Simulation summary

Calculations on a neutral native P interstitial (P<sub>i</sub>) in trigonal molybdenum monophosphide (P3m1, #156) (P-rich limit, 36-atom supercell) with GGA-PBE yield a ΔE<sub>f</sub> of 4.85 eV. Calculations on the neutral O vacancy (VO) (site 1 of 2) in rhombohedral ordered Mg<sub>0.5</sub>Zn<sub>0.5</sub>SnO<sub>3</sub> (R3, #146) (relative to the pure elements, supercell of 40 atoms) with GGA-PBEsol yield a ΔE<sub>f</sub> of 4.03 eV. With GGA-PBEsol, we obtain for neutral antisite Zn on the Mg sublattice (ZnMg) (site 1 of 2) in monoclinic ordered Mg<sub>0.75</sub>Zn<sub>0.25</sub>O (C2/m, #12) (relative to the pure elements, supercell of 32 atoms) a ΔE<sub>f</sub> of 2.87 eV. Calculations on the neutral Cs vacancy (VCs) in α-caesium chloride (Pm-3m, #221) (Cl-rich limit, 32-atom supercell) with GGA-PBEsol yield a ΔE<sub>f</sub> of 0.78 eV. Calculations on the neutral Zr vacancy (VZr) in rhombohedral ordered Zr<sub>0.5</sub>Ti<sub>0.5</sub>N (R-3m, #166) (relative to the pure elements, supercell of 28 atoms) with PET-MAD-S 1.6 (machine-learned potential) yield a ΔE<sub>f</sub> of 2.59 eV. With MACE-MPA-0 (machine-learned potential), we obtain for neutral antisite Al on the In sublattice (AlIn) in trigonal AlInScN<sub>3</sub> (P3m1, #156) (relative to the pure elements, supercell of 24 atoms) a ΔE<sub>f</sub> of -2.47 eV. With GGA-PBE, we obtain for the neutral Ta vacancy (VTa) in orthorhombic ditantalum pentoxide (Cmmm, #65) (Ta-rich limit, 28-atom supercell) a ΔE<sub>f</sub> of 13.17 eV. Calculations on neutral antisite P on the Ga sublattice (PGa) (next to 4 As) in rhombohedral ordered In<sub>0.6</sub>Ga<sub>0.4</sub>P<sub>0.4</sub>As<sub>0.6</sub> (R3m, #160) (relative to the pure elements, supercell of 30 atoms) with MACE-MPA-0 (machine-learned potential) yield a ΔE<sub>f</sub> of 2.01 eV. With PET-MAD-S 1.6 (machine-learned potential), we obtain for the neutral Si vacancy (VSi) (next to 3 Si and 1 Sn) in rhombohedral ordered Sn<sub>0.25</sub>Si<sub>0.75</sub> (R-3m, #166) (Si-rich limit, 32-atom supercell) (remark: doubtful: a label or description may not fit the structure that was computed) a ΔE<sub>f</sub> of 1.10 eV. With GGA-PBE, we obtain for a neutral Ge vacancy in a sheet of GaGeTe (24-atom cell, from the pure elements) (remark: doubtful: it includes the strain energy of another functional's geometry) a ΔE<sub>f</sub> of 1.89 eV. With GGA-PBEsol, we obtain for the neutral Sb vacancy (VSb) in a sheet of BiSbSe<sub>2</sub>Te (relative to the pure elements, supercell of 20 atoms) a ΔE<sub>f</sub> of 2.51 eV. Calculations on the neutral I vacancy (VI) in a sheet of YCI (relative to the pure elements, supercell of 24 atoms) with PET-OMat-S (machine-learned potential) yield a ΔE<sub>f</sub> of 2.43 eV. With GGA-PBEsol, we obtain for a neutral C vacancy (site 3 of 3) in Si5C3 (P1) (32-atom cell, C-rich) (remark: doubtful: it relaxed to a cell whose proportions differ from the given one's by over 8%) a ΔE<sub>f</sub> of 0.51 eV. Calculations on the neutral W vacancy (VW) in orthorhombic MoW<sub>2</sub>Si<sub>6</sub> (C222, #21) (relative to the pure elements, supercell of 36 atoms) with RPBE (remark: doubtful: it includes the strain energy of another functional's geometry) yield a ΔE<sub>f</sub> of 1.99 eV. With PBE+D3(BJ), we obtain for a neutral Mo vacancy in WMo2TiSe8 (P-6m2) (36-atom cell, from the pure elements) a ΔE<sub>f</sub> of 5.50 eV. Calculations on a neutral native O interstitial (O<sub>i</sub>) in orthorhombic ordered Sn<sub>0.5</sub>Si<sub>0.5</sub>O<sub>2</sub> (Cmmm, #65) (relative to the pure elements, supercell of 24 atoms) with SevenNet-0+D3(BJ) (machine-learned potential) yield a ΔE<sub>f</sub> of 1.42 eV. With r²SCAN, we obtain for neutral antisite Ru on the Pt sublattice (RuPt) in orthorhombic PtRu<sub>3</sub> (Imm2, #44) (Ru-rich limit, 36-atom supercell) a ΔE<sub>f</sub> of -0.24 eV. With GGA-PBEsol, we obtain for neutral antisite In on the Sc sublattice (InSc) in rhombohedral ScInO<sub>3</sub> (R32, #155) (relative to the pure elements, supercell of 40 atoms) a ΔE<sub>f</sub> of 4.87 eV. Calculations on the neutral In vacancy (VIn) in trigonal ordered In<sub>0.5</sub>Al<sub>0.5</sub>P<sub>0.5</sub>As<sub>0.5</sub> (P3m1, #156) (relative to the pure elements, supercell of 36 atoms) with GGA-PBE (remark: doubtful) yield a ΔE<sub>f</sub> of 2.47 eV. With TPSS, we obtain for the neutral S vacancy (VS) in rhombohedral manganous sulfide (R-3m, #166) (Mn-rich limit, 28-atom supercell) (remark: doubtful: it includes the strain energy of another functional's geometry) a ΔE<sub>f</sub> of 1.90 eV. Calculations on neutral interstitial H (H<sub>i</sub>) in orthorhombic boron nitride (Fmm2, #42) (N-rich limit, 24-atom supercell) with SevenNet-l3i5 (machine-learned potential) (remark: doubtful: it includes the strain energy of another functional's geometry) yield a ΔE<sub>f</sub> of 1.18 eV. With r²SCAN, we obtain for neutral interstitial Cu (Cu<sub>i</sub>) in cubic cesium silicofluoride (Fm-3m, #225) (relative to the pure elements, supercell of 36 atoms) a ΔE<sub>f</sub> of 3.86 eV. With revTPSS, we obtain for the neutral Mo vacancy (VMo) (site 2 of 2) in hexagonal molybdenum monoarsenide (P6<sub>3</sub>/mmc, #194) (Mo-rich limit, 32-atom supercell) (remark: doubtful: it includes the strain energy of another functional's geometry) a ΔE<sub>f</sub> of 0.44 eV. Calculations on the neutral Zn vacancy (VZn) (site 3 of 4) in monoclinic ordered Mg<sub>0.2</sub>Zn<sub>0.8</sub>O (Cm, #8) (relative to the pure elements, supercell of 30 atoms) with r²SCAN yield a ΔE<sub>f</sub> of 6.26 eV.